Simulation summary

a Co₂Si(001)/cubic HfO₂(111) Schottky contact was studied in r2SCAN+rVV10 with HSE06 band edges (remark: this method failed a lab check: a barrier's change between two metals on one substrate), where its n-type SBH equals 1.97 eV and its p-type SBH equals 3.46 eV.
NiTe₂(0001) on bcc W(110), coincidence cell 2 was studied in r2SCAN+rVV10, where its ideal work of separation (W_sep) equals 2.36 J/m2, its shortest interatomic distance across the interface equals 2.68 Å and its contact potential difference Φ(NiTe₂) − Φ(W) equals -0.276 eV.
Within r2SCAN+rVV10, ThN(100) on LaBO₃(101) is found to have a shortest interatomic distance across the interface of 1.62 Å and an interfacial dipole energy of 1.07 eV.
Within r2SCAN+rVV10 with HSE06 band edges, P4/nmm BaZrN2(001) on Pm-3m SrTiO3(100) is found to have a valence band offset ΔEv (positive if lower in SrTiO₃) of 1.40 eV and a conduction band offset ΔEc (positive if lower in SrTiO₃) of 0.0434 eV.
Within r2SCAN+rVV10, Lu(SeO₃)F [P2₁/m] is found to have a volumetric mass density of 5.65 g/cm3, a decomposition energy ΔEd (compound minus competing phases) of 23 meV atom⁻¹ and a crystal binding energy relative to isolated atoms of 5.36 eV/atom.
Within r2SCAN+rVV10, δ-NbN(100) on YScO₃(001) (remark: this method failed a lab check: work of separation) is found to have an ideal work of separation (W_sep) of 2.24 J/m2.
Within r2SCAN+rVV10 with HSE06 band edges, TiO₂(110) (P4₂/mnm) with a ZrSiO₄(100) overlayer is found to have a valence band offset ΔEv (positive if lower in TiO₂) of -1.59 eV and a conduction band offset ΔEc (positive if lower in TiO₂) of 1.52 eV.
Ru(0001) on top of ZnO(11−20) was studied in r2SCAN+rVV10, where its vertical distance across the interface equals 2.09 Å.
Within r2SCAN+rVV10, YB₄(001) on Cu(100) is found to have an ideal work of separation (W_sep) of 3.07 J/m2, a shortest interatomic distance across the interface of 2.05 Å and a contact potential difference Φ(YB₄) − Φ(Cu) of 0.0416 eV.
Within r2SCAN+rVV10 with HSE06 band edges, Zn(0001) on top of Sr-terminated SrZrO₃(101) is found to have an n-type SBH of 1.73 eV.
KAs(001) on Tl₂PtCl₆(110) was studied in r2SCAN+rVV10, where its ideal work of separation (W_sep) equals 1.05 J/m2, its shortest interatomic distance across the interface equals 2.92 Å and its interfacial dipole energy equals -3.33 eV.
a-SiO₂/a-HfO₂ (In oxide layer) was studied in DFT (r2SCAN) (remark: a learned potential made the glass), where its thickness added by the inserted layer equals 2.37 Å and its excess energy per cation over the crystalline oxide equals 0.322 eV.
1L-MoSi₂N₄ in contact with Mg(0001) was studied in r2SCAN+rVV10 with HSE06 band edges (remark: this method failed a lab check: a barrier's change between two contacts, against spectra), where its n-type SBH equals 0.155 eV and its p-type SBH equals 2.22 eV.
Within r2SCAN+rVV10, SrBr₂(001) on SiO₂(001) (P4₁2₁2) is found to have a shortest interatomic distance across the interface of 2.23 Å.
Pt(111) on MgB₂(0001) was studied in r2SCAN+rVV10, where its shortest interatomic distance across the interface equals 2.49 Å.
Within r2SCAN+rVV10 with HSE06 band edges, SnO(001) with a Cu₂CdSiTe₄(001) overlayer is found to have a valence band offset ΔEv (positive if lower in SnO) of 0.174 eV and a conduction band offset ΔEc (positive if lower in SnO) of 1.07 eV.